Calculated properties

Dy on CdS(10-10) / r2SCAN with HSE06 band edges (remark: this method failed a lab check: a barrier's change between two contacts on one III–V crystal; this method failed a lab check: a barrier's change between two nitrides or other such compounds on Si or Ge; 4f levels left out) / electron barrier height 0.16 eV / hole barrier height 2.01 eV
Pm-3m YPt3(100) on P63mc BeO(11-20) / r2SCAN+rVV10 with HSE06 band edges (remark: this method failed a lab check: a barrier's change between two metals on one substrate) / electron barrier height 4.84 eV / hole barrier height 4.76 eV
Sm on 3C-SiC(001) / r2SCAN with HSE06 band edges (remark: this method failed its lab check; 4f levels left out) / electron barrier height 0.45 eV / hole barrier height 1.77 eV
AlGaSb2(001)–HfRh interface / r2SCAN with HSE06 band edges (remark: this method failed its lab check) / electron barrier height 0.36 eV / hole barrier height 0.48 eV